DFT results

r2SCAN+U predicts that Li2Mn3AlO8 in C2/m has an electron effective mass m* of 2.10 m_e. r2SCAN gives spinel Sc2ZnS4 an electron effective mass m* of 0.33 m_e. r2SCAN predicts that InBiO3 in R-3 has an electron effective mass m* of 0.52 m_e. r2SCAN+rVV10 predicts that C3H7N2O4PS in P2_1/c has an electron effective mass m* of 5.20 m_e. r2SCAN predicts that HgNaRbF6 in P312 has an electron effective mass m* of 18.00 m_e. r2SCAN+rVV10 gives Au3La3Sb4 in I-43d an electron effective mass m* of 0.34 m_e. r2SCAN+rVV10 predicts that Rb5Te3 in I4/m has an electron effective mass m* of 0.32 m_e. r2SCAN+rVV10 gives C14H9Cl3N2 in P-1 an electron effective mass m* of 18.00 m_e. r2SCAN+U+rVV10 predicts that FeNaK2Cl6 in Fm-3m has an electron effective mass m* of 11.00 m_e. r2SCAN+U gives Cr2MnPbO8 in C2/m an electron effective mass m* of 2.00 m_e. r2SCAN+rVV10 predicts that C28H24Co2N6O12 in P-1 has an electron effective mass m* of 3.80 m_e. r2SCAN predicts that SnScLiF6 in P312 has an electron effective mass m* of 1.30 m_e. r2SCAN+rVV10 gives KNaRuCl6 in P-31c an electron effective mass m* of 30.00 m_e. r2SCAN+U predicts that CsMnGa2(PO4)3·2H2O in C2/c has an electron effective mass m* of 0.47 m_e. r2SCAN+rVV10 predicts that C18H16Cl4N2O2 in P-1 has an electron effective mass m* of 1.20 m_e. r2SCAN predicts that SrPuO4 in C2/m has an electron effective mass m* of 6.20 m_e. r2SCAN+rVV10 gives NaCs2BAs2 in C2/m an electron effective mass m* of 0.59 m_e. r2SCAN gives PdLi2F5 in Cmcm an electron effective mass m* of 3.20 m_e. r2SCAN+U+rVV10 gives VNaK2Cl6 in Fm-3m an electron effective mass m* of 14.00 m_e. r2SCAN predicts that K2AgPbF8 in P-1 has an electron effective mass m* of 8.70 m_e. r2SCAN predicts that Sc3Li2KS6 in C2/m has an electron effective mass m* of 0.74 m_e. r2SCAN+rVV10 gives CrSe2 in R3m an electron effective mass m* of 1.80 m_e. r2SCAN predicts that Bi3NaO4Cl2 in Amm2 has an electron effective mass m* of 0.57 m_e. r2SCAN predicts that Mg2Na14S9 in P-3 has an electron effective mass m* of 0.33 m_e. r2SCAN+rVV10 predicts that NpAc3Rb3Se8 in R-3m has an electron effective mass m* of 5.40 m_e. r2SCAN gives Ta3YSe6 in P6_322 an electron effective mass m* of 0.70 m_e. r2SCAN predicts that KRbCO3 in C2/c has an electron effective mass m* of 0.55 m_e. r2SCAN+rVV10 predicts that C20H14F4O4 in P-1 has an electron effective mass m* of 31.00 m_e. r2SCAN+rVV10 gives AgCeBaSeS2 in Cmcm an electron effective mass m* of 1.30 m_e. r2SCAN gives Sr2PdTeO6 in C2/m an electron effective mass m* of 2.70 m_e. r2SCAN gives ZnSrO2 in R-3m an electron effective mass m* of 0.58 m_e. r2SCAN+U gives V3O4F2 in C2/m an electron effective mass m* of 3.80 m_e.